{"formula": "amorphous ternary oxide containing indium and gallium in a mole ratio of 2 to 1", "case": "O atom (bonded to 2 In and 2 Ga; 3.49 Å from the defect) at an O vacancy holding one H (charge +1; as H on metal; the missing O was bonded to 1 In and 2 Ga; nearest metals Ga at 1.8 Å, Ga at 2.0 Å, In at 2.6 Å, In at 3.3 Å and In at 3.3 Å)", "xc": "LAK on r²SCAN geometries", "remark": "such values missed their lab check; a learned potential made the glass", "C_Q(¹⁷O) [MHz]": 2.04}
{"formula": "amorphous In-Ga-Zn oxide (In:Ga:Zn = 10:1:1)", "case": "O atom (bonded to 4 In; 3.95 Å from the defect) at interstitial H (charge -1; as H on metal; nearest metals In at 1.9 Å, In at 2.2 Å, Ga at 2.9 Å, Zn at 2.9 Å and In at 3.1 Å)", "xc": "r²SCAN", "remark": "such values missed their lab check; a learned potential made the glass; usually not the lowest form at this charge; the sign means little, as η is near 1", "C_Q(¹⁷O) [MHz]": 0.98, "asymmetry ηQ of the quadrupole coupling tensor": 0.93}